Calculated properties

KPbP (Imma) by DFT (PBE) (remark: doubtful: the cell and its end members may not have kept one structure) -> mixing enthalpy with respect to Fd-3m KPb2 and Fd-3m KP2 -38.90 meV/atom